Calculated properties

At the DFT-PBEsol level, the band of the symmetric Ru-N stretch of NH bonded to three Ru (one mode per cell) at the reacting site after the step NH2* → NH* + H* (earlier: NH2 is adsorbed alone) on uncovered (0001) face of ruthenium (1.0 nm² per periodic cell) (remark: the product may have lower forms) shows an average interatomic distance in the bonds that stretch of 1.997 Å. According to DFT-PBEsol, the band of the symmetric In-C stretch of CH3 bonded to In (one mode per cell) at the reacting site after the step Hf-O-H* + InMe3 → Hf-O-InMe2* + CH4 (earlier: HfCl4 binds at O-H and loses Cl as HCl, then H2O replaces the grafted group's Cl with OH, releasing HCl (three times)) on α-cristobalite SiO2(101) with 4.9 single silanols per nm² (1.6 nm² cell) (remark: the product may have lower forms) has an average interatomic distance in the bonds that stretch of 2.130 Å. According to r²SCAN+rVV10, the band of the Si-N stretch of NH2 bonded to Si (mixed with the motion of the slab's own bonds; 6 modes per cell) at the reacting site before the step N-H* + HfBr4 → N-HfBr3* + HBr on β-Si3N4(0001) with 6.0 NH2 and 6.0 NH per nm² (1.5 nm² cell) has an average interatomic distance in the bonds that stretch of 1.728 Å and a Cartesian interatomic force constant along the bond of 20.2 eV/Å². According to DFT-PBEsol, the band of the O-H stretch of OH bonded to two Al (one mode per cell) at the reacting site after the step O-H* + (O)2HfCl2* → (O)3HfCl* + HCl (earlier: HfCl4 binds at O-H and loses Cl as HCl, then the grafted group loses Cl as HCl to another O-H) on hydroxylated α-Al₂O₃(0001) surface with 15.3 bridging OH groups per nm² (1.4 nm² per periodic cell) (remark: the product may have lower forms) has an average interatomic distance in the bonds that stretch of 0.971 Å. At the DFT-PBEsol level, the band of the symmetric Ir-N stretch of N bonded to two C and two Ir (mixed with the torsion of CH3 bonded to N; motion of the slab's own bonds; one mode per cell) at the reacting site after the step SiMe3* → SiMe2* + Me* (earlier: SiMe3(NMe2) dissociates at its bond to NMe2) on uncovered (111) face of iridium (1.0 nm² per periodic cell) (remark: the product may have lower forms) shows an average interatomic distance in the bonds that stretch of 2.119 Å. At the rev-vdW-DF2 level, the band of the symmetric Zn-F stretch of F bonded to two Zn (4 modes per cell) on fluorinated wurtzite ZnO(10-10), with 11.9 F per nm² (1.3 nm² per periodic cell) shows an average interatomic distance in the bonds that stretch of 1.955 Å. According to r²SCAN+rVV10, the band of the Hf-O stretch of OH bonded to two Hf (mixed with the antisymmetric Hf-O stretch of O bonded to three Hf and Mo; one mode per cell) at the reacting site after the step O-H* + MoF6 → O-MoF5* + HF on hydroxyl-terminated monoclinic HfO₂(-111) with 2.3 terminal and 2.3 bridged OH per nm² (1.3 nm² per periodic cell) (remark: other bonds also changed, which the equation doesn't show; the product may have lower forms) has an average interatomic distance in the bonds that stretch of 2.043 Å and a Cartesian interatomic force constant along the bond of 11.4 eV/Å². At the DFT-PBEsol level, the band of the Hf-O stretch of O bonded to Hf and two Zr (one mode per cell) at the reacting site after the step O-H* + HfCl4 → O-HfCl3* + HCl on hydroxylated m-ZrO₂(-111) surface at a bridging OH coverage of 4.5 nm⁻² (1.3 nm² per periodic cell) (remark: the product may have lower forms) shows an average interatomic distance in the bonds that stretch of 2.010 Å. At the r²SCAN+rVV10 level, the band of the symmetric Rh-Si stretch of SiH bonded to three Rh (one mode per cell) at the reacting site before the step SiH3* → SiH2* + H* (earlier: SiH4 dissociates at its bond to H) on uncovered (111) face of rhodium (1.0 nm² per periodic cell) (remark: two H had left the Si atom beforehand, which the equation doesn't show) shows an average interatomic distance in the bonds that stretch of 2.281 Å and a Cartesian interatomic force constant along the bond of 8.6 eV/Å². According to rev-vdW-DF2, the band of the Mo-O stretch of O bonded to two Co and Mo (one mode per cell) at the reacting site after the step MoO2Cl2 → MoOCl2* + O* on uncovered (0001) face of cobalt (0.8 nm² per periodic cell) (remark: the product may have lower forms) has an average interatomic distance in the bonds that stretch of 1.815 Å. At the r²SCAN+rVV10 level, the band of the N-C stretch of CH3 bonded to N (mixed with the N-C stretch of CH2 bonded to two Mo and N; one mode per cell) at the reacting site after the step NMe2* → MeN=CH2* + H* (earlier: NMe2 is adsorbed alone) on uncovered (110) face of molybdenum (1.1 nm² per periodic cell) (remark: the product may have lower forms) shows an average interatomic distance in the bonds that stretch of 1.463 Å, a Cartesian interatomic force constant along the bond of 18.6 eV/Å² and a contribution of the assigned motion to the band of 52 %. At the rev-vdW-DF2 level, the band of the Mo-Cl stretch of Cl bonded to Mo (mixed with the In-O stretch of OH bonded to Ga and In; one mode per cell) at the reacting site before the step O-H* + O-MoO2Cl* → (O)2MoO2* + HCl (earlier: MoO2Cl2 binds at O-H and loses Cl as HCl) on a-InGaZnO₄ surface at a coverage of 6.9 OH/nm² (1.2 nm² per periodic cell) (remark: one small patch, and a learned potential made the glass) shows an average interatomic distance in the bonds that stretch of 2.332 Å.